First-principles data

- RhCl3/CH3OH thermal ALD process for Rh on Rh(111), doses: 10 Pa for 2 s then 100 Pa for 10 s, with 5 s purges: a mean-field microkinetic model on r2SCAN+rVV10//rev-vdW-DF2 (worse than guessing on published processes) (remark: this model missed its lab check; the slab's lower magnetic state isn't used; unlimited, CVD-like growth from an endless supply of gas) net Rh gain per ALD cycle at a substrate temperature of 300 °C 0.68 atoms/nm², net Rh gain per ALD cycle at a substrate temperature of 400 °C 4.5 atoms/nm²
- thermal ALD of RhSi on Si-terminated MnP-type RhSi(011) (b < a < c) using RhCl3 followed by SiH3CH3, doses: 10 Pa for 2 s then 100 Pa for 10 s, with 5 s purges: a mean-field microkinetic model on r2SCAN+rVV10//rev-vdW-DF2 (worse than guessing on published processes) (remark: this model missed its lab check; growth from the precursor alone may be false; saturation is unsure, as dense layers rebuild the surface; no growth of RhSi, with solid C favoured; that may be false, as this functional puts deposition too far uphill; not yet steady) net Rh gain per ALD cycle at a substrate temperature of 100 °C 0.088 atoms/nm², net Si gain per ALD cycle at a substrate temperature of 100 °C 0.00 atoms/nm²